When Nb grown pseudomorphically on the clean (100) surface of cubic TaN is calculated with RPBE (remark: the same calculation in r2SCAN+rVV10 missed its lab check on wetting; depends on the slab's thickness, as the crystal is unstable; a layer relaxed to another structure in this method; includes a change of the substrate itself; a soft, vacancy-free slab, unlike the real crystal), the energy cost per atom of growing monolayer 2 from strain-free bulk metal is 0.03 eV.